Experiment gives Nb2O5 (phase not stated) a band gap of 3.41 eV. When R-Nb2O5 is calculated with HSE06@PBE, the calculated band-gap energy is 4.16 eV.
We ran GGA-PBEsol on a neutral B-on-Zn antisite in Mg6Zn2BN (space group P4/mmm) (40-atom cell, from the pure elements) (remark: doubtful: it includes the strain energy of another functional's geometry) and found that its defect formation energy is 1.98 eV.